Computed values

PBE0-D3(BJ)//ωB97X-D3(BJ) predicts that the gas-phase ion-pair formation e⁻ + Si(CF3)Cl3 → SiCl3⁻ + CF3⁺ + e⁻ (remark: not checked against measurements) has a thermochemical threshold energy at 0 K of 9.66 eV. B2GP-PLYP-D3(BJ)//ωB97X-D3(BJ) predicts that the gas-phase dissociative ionization e⁻ + Mn(MeCp)(CO) → Mn(CO) + MeCp⁺ + 2 e⁻ (remark: not checked against measurements; spin-contaminated; a ground state's spin is unsure; a ligand is only loosely held, with no true bond) has a thermochemical threshold energy at 0 K of 10.46 eV. ωB97M-V//ωB97X-D3(BJ) gives the gas-phase dissociative ionization e⁻ + H2NO → HNO⁺ + H + 2 e⁻ (remark: not checked against measurements) a thermochemical threshold energy at 0 K of 12.89 eV. B2GP-PLYP-D3(BJ)//ωB97X-D3(BJ) gives the gas-phase dissociative ionization e⁻ + TeH(OMe) → Te(OMe)⁺ + H + 2 e⁻ (remark: not checked against measurements) a thermochemical threshold energy at 0 K of 10.75 eV. B2GP-PLYP-D3(BJ)//ωB97X-D3(BJ) gives gas-phase negative ion formation via e⁻ + PtI3 → PtI2 + I⁻ (remark: not checked against measurements) a thermochemical threshold energy at 0 K of -1.26 eV. ωB97M-V//ωB97X-D3(BJ) predicts that the process CH(g) + e⁻ → C⁺(g) + H(g) + 2e⁻ (remark: not checked against measurements) has a thermochemical threshold energy at 0 K of 14.76 eV. PBE0-D3(BJ)//ωB97X-D3(BJ) predicts that the gas-phase dissociative electron attachment e⁻ + TaOF → TaF + O⁻ (remark: not checked against measurements) has a thermochemical threshold energy at 0 K of 6.46 eV. r²SCAN-D4//ωB97X-D3(BJ) predicts that the gas-phase ion-pair formation e⁻ + SiH2(thf) → SiH(thf)⁺ + H⁻ + e⁻ (thf: tetrahydrofuran) (remark: not checked against measurements) has a thermochemical threshold energy at 0 K of 8.32 eV. PBE0-D3(BJ)//ωB97X-D3(BJ) predicts that the gas-phase dissociative ionization e⁻ + Si(OH)(OEt)3 → Si(OH)(OEt)2 + OEt⁺ (rearranged) + 2 e⁻ (remark: not checked against measurements) has a thermochemical threshold energy at 0 K of 11.41 eV. ωB97M-V//ωB97X-D3(BJ) gives the gas-phase dissociative ionization e⁻ + RhCp(CO)(N2) → Rh(CO)(N2)⁺ + Cp + 2 e⁻ (remark: not checked against measurements) a thermochemical threshold energy at 0 K of 10.58 eV. PBE0-D3(BJ)//ωB97X-D3(BJ) gives the polar dissociation of an isolated AsCl2 molecule to AsCl⁺ and Cl⁻ by electron impact (remark: not checked against measurements) a thermochemical threshold energy at 0 K of 8.68 eV. ωB97M-V//ωB97X-D3(BJ) gives dissociative ionization of gaseous C6F12O by electron impact to give rearranged CF3CFC(O)CF(CF3)2⁺, neutral F and 2 outgoing electrons (parent molecule: perfluoro(2-methyl-3-pentanone)) a thermochemical threshold energy at 0 K of 13.93 eV.